Computed values

formula; symmetry; system; theory; remark; result
Co₁₂TaTi₃; Immm; at 4.5 GPa; r2SCAN; doubtful; "longest Ti bond length in the first coordination shell 2.580 Å; volume strain εV -2.275 %"
AgCu₃Te₄Ti; I222; -1.6% biaxial strain in the (001) plane; r2SCAN; -; "longest Ti bond length in the first coordination shell 3.067 Å; perpendicular strain ε⊥ along the (001) normal 1.686 %"